{"compound": "La2Sn2O7 pyrochlore", "system": "uniaxial strain ∥ [001]: -1%", "method": "GGA-PBEsol", "mean electron mass [m_e]": 0.35}
{"compound": "Ga2In2As3Sb", "space_group": "P3m1", "method": "GGA-PBEsol", "elastic Debye temperature [K]": 254.9}